Simulation summary

* H-covered Si(001)-2×1, strained by +3.0% in its plane, reaction H* + H* → H2(g) (recombinative desorption; both atoms leave one Si atom) with both atoms from the first of two neighbouring top atoms that aren't dimerised (SiH-H and SiH-H), 2.51 nm² cell: RPBE//r2SCAN+rVV10 (remark: r2SCAN+rVV10 missed its lab check on barriers; the saddle may be that of another motion) reaction barrier 1.87 eV, E$_{b}$,rev referenced to the adsorbed products 0.09 eV
* silanol-terminated SiO$_{2}$(101) in the α-cristobalite structure, α$_{OH}$ = 4.9 OH/nm² (single silanols only), reaction OH* + EtSH → SEt* + H2O (surface group's replacement), 1.63 nm² cell: ωB97M-V//r2SCAN+rVV10 (remark: not checked against measurements) activation energy from the adsorbed state 1.74 eV, transition-state energy relative to the separated reactants 1.13 eV, E$_{b}$,rev referenced to the adsorbed products 1.24 eV